Calculated properties

Formula  Method  Remark  Δ$_r$G (700 K, 1 bar) [kJ mol⁻¹]
gas-phase reaction [AlMe2(SMe)]2 → 2 AlMe2(SMe)  ωB97M-V//PBE0-D3(BJ)  not checked against measurements  24
the gas-phase reaction W(CO)5(PF3) → W(CO)5 + PF3  ωB97M-V//PBE0-D3(BJ)  this method missed its lab check  58